DFT results

| compound | case | theory | remark | bond length averaged over the stretching bonds [Å] |
|---|---|---|---|---|
| amorphous SiO2 with 4.1 OH per nm² | band of the O-H stretch of OH bonded to Si (2 modes per cell) at the reacting site before the step O-H* + SiMe3(NC4H8) → O-SiMe2(NC4H8)* + CH4, 1.5 nm² cell | DFT (PBEsol) | one small patch, and a learned potential made the glass | 0.970 |